DFT results

V2Te2O9 [P21/c]; r²SCAN; hole mass (along b) 1.4 m_e; hole mass (along c) 1.5 m_e; hole mass (normal to the bc plane) 4.0 m_e
C12H44Cl6N6O4 [P-1]; r2SCAN+rVV10; hole mass (at 16° from b) 4.6 m_e; hole mass (at 19° from a) 7.9 m_e; hole mass (at 6° from the normal to the ab plane) 19 m_e
TlYVCl6 [P-31c, No. 163]; r2SCAN+U+rVV10; hole mass (in the ab plane) 42 m_e
C19H15BrN2O [P-1]; r2SCAN+rVV10; hole mass (at 7° from [1−11]) 2.6 m_e; hole mass (at 23° from [11−1]) 8.3 m_e; hole mass (at 17° from [011]) 17 m_e
CsPd2S3 [R-3m, No. 166]; r2SCAN+rVV10; hole mass (in the ab plane) 2.3 m_e; hole mass (along c) 12 m_e
DyErSe2Br2 [Pmm2, No. 25]; r2SCAN+rVV10; hole mass (along a) 0.42 m_e; hole mass (along b) 0.67 m_e
alluaudite-type NaCo3(HAsO4)2(AsO4); r2SCAN+U; hole mass (at 3° from [10−1]) 10 m_e; hole mass (along b) 20 m_e; hole mass (at 26° from the normal to the ab plane) 41 m_e
MnAlO(PO4) [P21/c]; r2SCAN+U; hole mass (at 12° from [101]) 8.6 m_e; hole mass (at 3° from [10−1]) 35 m_e
Tl2Cd2TeO6 [C2/m]; r²SCAN; hole mass (at 2° from [10−1]) 0.40 m_e; hole mass (along b) 1.3 m_e; hole mass (at 11° from [101]) 3.3 m_e
lanthanum(III) fluoride (LaF3) [P-3c1, No. 165]; r²SCAN; hole mass (in the ab plane) 7.9 m_e; hole mass (along c) 1.0 m_e
NaBa3PaO6 [R-3c, No. 167]; r²SCAN; hole mass (in the ab plane) 5.3 m_e; hole mass (along c) 8.6 m_e
PbMn5Cl12 [C2/m, No. 12]; r2SCAN+U+rVV10; hole mass (along b) 4.8 m_e; hole mass (along a) 4.8 m_e
RbGaHfBr6 [P-31c, No. 163]; r2SCAN+rVV10; hole mass (in the ab plane) 8.4 m_e; hole mass (along c) 34 m_e
AuScTe2 [P-421m, No. 113]; r2SCAN+rVV10; hole mass (in the ab plane) 0.30 m_e; hole mass (along c) 0.34 m_e
V4O7F5 [P1, No. 1]; r2SCAN+U; hole mass (along [1−10]) 5.8 m_e
Cs2CuICl6 [I4/mmm]; r2SCAN+rVV10; hole mass (in the ab plane) 0.35 m_e; hole mass (along c) 8.3 m_e
K2TlLaO4 [P2/m, No. 10]; r²SCAN; hole mass (along b) 2.3 m_e; hole mass (at 17° from [101]) 3.4 m_e; hole mass (at 12° from [10−1]) 10 m_e
SrGeO3 [P212121]; r²SCAN; hole mass (along a) 2.9 m_e; hole mass (along b) 5.1 m_e; hole mass (along c) 9.3 m_e
La4FeGa3O12 [P-1, No. 2]; r2SCAN+U; hole mass (along [110]) 0.99 m_e; hole mass (at 13° from [101]) 15 m_e
trichlorotriazine (C3N3Cl3) [C2/c, No. 15]; r2SCAN+rVV10; hole mass (along a) 1.2 m_e; hole mass (along b) 2.0 m_e; hole mass (normal to the ab plane) 43 m_e
C12H24Ca2N6NiO24 [P-1, No. 2]; r2SCAN+U+rVV10; hole mass (at 3° from a) 16 m_e
Cs2Pt3USe6 [Fmmm]; r2SCAN+rVV10; hole mass (along b) 3.0 m_e; hole mass (along c) 4.2 m_e; hole mass (along a) 6.0 m_e
dipotassium peroxide (K2O2) [Cmce, No. 64]; r²SCAN; hole mass (along c) 6.4 m_e; hole mass (along b) 8.1 m_e; hole mass (along a) 12 m_e
NaBaCr2F9 [P21/c, No. 14]; r2SCAN+U; hole mass (at 5° from c) 15 m_e
RbErZnS3 [Cmcm, No. 63]; r2SCAN+rVV10; hole mass (along a) 0.33 m_e; hole mass (along c) 2.9 m_e; hole mass (along b) 4.6 m_e
Eu2GeSe4 [P21/m]; r2SCAN+rVV10; hole mass (along b) 38 m_e
C9H8Br2O3 [P21, No. 4]; r2SCAN+rVV10; hole mass (along b) 2.0 m_e; hole mass (at 5° from a) 7.6 m_e; hole mass (at 5° from the normal to the ab plane) 14 m_e
C13H12Cl2O5 [P21, No. 4]; r2SCAN+rVV10; hole mass (along b) 6.5 m_e
Rb2Li2SnO4 [C2/m, No. 12]; r²SCAN; hole mass (at 8° from a) 1.4 m_e; hole mass (along b) 4.0 m_e; hole mass (at 8° from the normal to the ab plane) 4.4 m_e
Rb2MnH5 [P4/mmm, No. 123]; r²SCAN; hole mass (in the ab plane) 9.4 m_e; hole mass (along c) 0.36 m_e
YO(OH) [P21/m]; r²SCAN; hole mass (along a) 0.97 m_e; hole mass (along b) 1.4 m_e; hole mass (normal to the ab plane) 16 m_e
TbDyO2Se [P3m1]; r²SCAN; hole mass (in the ab plane) 0.54 m_e; hole mass (along c) 4.1 m_e